The (001) facet of YFe2Ge2 in I4/mmm, tetragonal was studied in learned potential, on a structure that it relaxed and DFT didn't, where its E_ads(O) (MLIP relaxation and energy) equals -1.46 eV.

Within PET-MAD, on a structure that it relaxed and DFT didn't, the (121) facet of Pd4Zn in I4/m, tetragonal is found to have an E_ads(O) (MLIP relaxation and energy) of 1.29 eV, a MLIP adsorption energy of OH (MLIP-relaxed structure) of 0.29 eV and an adsorption energy difference E_ads(O) − E_ads(OH) from MLIP relaxations of 1.00 eV.

The (0001) facet of WPd2Pt2 in R-3m, rhombohedral was studied in learned potential, on a structure that it relaxed and DFT didn't, where its E_ads(O) (MLIP relaxation and energy) equals 1.33 eV, its MLIP adsorption energy of OOH (MLIP-relaxed structure) equals 3.99 eV and its adsorption energy difference E_ads(O) − E_ads(OOH) from MLIP relaxations equals -2.66 eV.